Calculated properties

NbCuCo4 (No. 216) was studied in PET-OMat-S (machine-learned potential), where its lowest zone-centre optic mode frequency (negative when imaginary) equals 96.20 1/cm.
NiAs-type IrSn (No. 194) was studied in PBEsol, where its lowest zone-centre optic mode frequency (negative when imaginary) equals 104.9 1/cm.
Within rVV10, Zr2TiTe6 (No. 148) is found to have a lowest zone-centre optic mode frequency (negative when imaginary) of 65.89 1/cm.
VAuGa2 (P4/mmm) was studied in PET-OMat-S (machine-learned potential), where its lowest zone-centre optic mode frequency (negative when imaginary) equals -31.03 1/cm.
Within PBEsol, Ba3Lu2O7 (No. 139) (at 6 gigapascals) is found to have a lowest zone-centre optic mode frequency (negative when imaginary) of 60.19 1/cm.
CdHg4S2Se3 (R3m) was studied in PBEsol, where its lowest zone-centre optic mode frequency (negative when imaginary) equals 17.40 1/cm.
La3N2S (No. 164) was studied in PBEsol, where its lowest zone-centre optic mode frequency (negative when imaginary) equals 81.71 1/cm, its phonon contribution to the basal-plane electrical resistivity at 300 K equals 24.09 μΩ cm, its phonon contribution to the c-axis resistivity at 300 K equals 132.7 μΩ cm, its λ equals 0.295 and its electron MFP at 300 K equals 8.383 nm.
Within r2SCAN, Mg2CdO3 (No. 164) ((10-10) in-plane biaxial strain of -0.8%) is found to have a lowest zone-centre optic mode frequency (negative when imaginary) of 136.4 1/cm, an average lattice thermal conductivity at 300 K of 11.49 W/(m K), a lattice contribution to the thermal conductivity normal to the c axis at 300 K of 12.75 W/(m K) and an average lattice thermal conductivity of the isotopically pure crystal at 300 K of 11.89 W/(m K).
Within PET-OMAD-S+D3(BJ) (machine-learned potential), ordered W0.25Mo0.75Se2 (No. 187) (+1.5% axial strain along [11-20] at fixed cross-section) is found to have a lowest zone-centre optic mode frequency (negative when imaginary) of 20.85 1/cm.
NaLu2NbO6 (No. 146) was studied in r2SCAN, where its lowest zone-centre optic mode frequency (negative when imaginary) equals 106.5 1/cm, its average ε∞ equals 3.954, its polarization-averaged long-wavelength refractive index equals 1.988 and its ne − no equals -0.054.
Rb2Sc2F4Br3Cl (No. 107) was studied in r2SCAN, where its lowest zone-centre optic mode frequency (negative when imaginary) equals 54.41 1/cm, its average ε∞ equals 2.756, its polarization-averaged long-wavelength refractive index equals 1.660 and its ne − no equals 0.170.
TiHfSb (I4/mmm) (on the lattice of TiTaSb) was studied in HSE06, where its lowest zone-centre optic mode frequency (negative when imaginary) equals 87.63 1/cm.
Pd2AuIn3 (No. 164) was studied in r2SCAN, where its lowest zone-centre optic mode frequency (negative when imaginary) equals 45.71 1/cm.
Within r2SCAN, ScMo5 (C2/m) (+1.5% biaxial strain in the (001) plane) is found to have a lowest zone-centre optic mode frequency (negative when imaginary) of 137.3 1/cm.
Mn3Sn (No. 221) was studied in HSE06 (remark: not the ground state), where its lowest zone-centre optic mode frequency (negative when imaginary) equals 138.8 1/cm.
Within HSE06, Sc2PtPd (P4/mmm) is found to have a lowest zone-centre optic mode frequency (negative when imaginary) of 83.48 1/cm.